BiO3Rb2Tl [#160] by r2SCAN -> formation energy -1.3 eV/atom
AgCsI2 [#119] by r2SCAN+rVV10 -> formation energy -1.0 eV/atom